| Crystal | Space group | System | Theory | Remark | Result | experiment |
|---|---|---|---|---|---|---|
| Ag1 Pd1 Y2 | P4/mmm, No. 123 | - | DFT (LDA) | - | calculated band gap 0.00 eV | - |
| NiAs-type TiSe | P6_3/mmc, No. 194 | - | PET-MAD-S 1.6 (machine-learned potential) | - | wavenumber of the lowest-lying optical phonon at the Brillouin zone centre (negative if imaginary) 171.3 cm^-1 | - |
| Ga5AlN2As4 | P3m1 | - | DFT (r2SCAN) | - | mean atomic volume 18.8 Å³ per atom | - |
| Ba10 La1 Mg1 | I4/mmm, No. 139 | - | DFT (PBEsol) | - | mean atomic volume 51.9 Å³ per atom | - |
| Bi1 Sb1 Sc2 | P6_3/mmc, No. 194 | (0001)-plane biaxial strain: +1% | hybrid DFT (HSE06) | without LO-TO splitting | highest optical phonon frequency at Γ 258 cm^-1 | - |
| Cu2 Eu1 Sn2 | C2/m, No. 12 | - | hybrid DFT (HSE06) | - | wavenumber of the lowest-lying optical phonon at the Brillouin zone centre (negative if imaginary) 78.46 cm^-1 | - |
| P2 Pt1 Si1 | P-4m2, No. 115 | - | PET-OMat-S (machine-learned potential) | without LO-TO splitting | highest optical phonon frequency at Γ 483 cm^-1 | - |
| BaCaSe2O6 | R-3 | - | hybrid DFT (HSE06) | - | calculated minimum direct band gap 5.977 eV | - |
| Sc2S2Te | Immm | +4.5% biaxial strain in the (100) plane | GW (G₀W₀@HSE06) | - | calculated band gap 1.95 eV | - |
| Cl4 Fr2 I1 Nb1 Se1 | I4mm, No. 107 | - | DFT (r2SCAN) | - | mean atomic volume 36.3 Å³ per atom | - |
| Sc2C | R-3m | - | DFT (PBEsol) | - | near-Fermi-level density of states (DOS, window half-width ≈ 0.4 eV) 0.759 states/eV per atom | - |
| Os1 Pt2 | P-3m1, No. 164 | - | DFT (PBEsol) | - | mean atomic volume 14.6 Å³ per atom | - |
| Ge1 K1 Sb1 | P6_3mc, No. 186 | - | DFT (r2SCAN) | - | me* 0.08 m_0 | - |
| Cu2In | Fd-3m | - | DFT (r2SCAN) | - | mean atomic volume 14.6 Å³ per atom | - |
| Cu2 Si1 | Fm-3m, No. 225 | - | WC | without LO-TO splitting | highest optical phonon frequency at Γ 341 cm^-1 | - |
| Al3 Sn1 | Pm-3m, No. 221 | - | DFT (LDA) | - | formation enthalpy 0.16 eV atom⁻¹ | - |
| CoNiW2Sb4 | P-3m1 | - | DFT (LDA) | - | formation enthalpy 0.16 eV atom⁻¹ | - |
| Cu2CaGeTe4 | I-42m | -1.6% biaxial strain in the (100) plane | DFT (r2SCAN) | - | energy difference ΔE with respect to the unstrained lattice 1.749 meV per atom; mean in-plane stress (negative in compression) -0.577 GPa | - |
| B2 Cd1 O6 Ti1 | R-3, No. 148 | - | SevenNet-0 (machine-learned potential) | - | wavenumber of the lowest-lying optical phonon at the Brillouin zone centre (negative if imaginary) 128.4 cm^-1 | - |
| Ag1 Au1 | P4/nmm, No. 129 | - | PET-MAD-S 1.6 (machine-learned potential) | - | formation enthalpy -0.03 eV atom⁻¹ | Ag0.5Au0.5 (alloy, Fm-3m): formation enthalpy -0.95 kcal/mol (solid solution) |
| SiF3 | Fm-3m | - | DD-RSH-CAM | - | calculated band gap 8.39 eV | - |
| Cs1 Fe1 Ge1 K1 Te4 | I222, No. 23 | - | DFT (PBEsol) | - | net magnetization 0.50 μB/atom | - |
| Ir1 La1 Zn1 | P-6m2, No. 187 | - | hybrid DFT (HSE06) | - | wavenumber of the lowest-lying optical phonon at the Brillouin zone centre (negative if imaginary) 61.72 cm^-1 | - |
| Al4 Mo3 Nb1 | Pm, No. 6 | - | DFT (r2SCAN) | - | near-Fermi-level density of states (DOS, window half-width ≈ 0.2 eV) 0.475 states/eV per atom | - |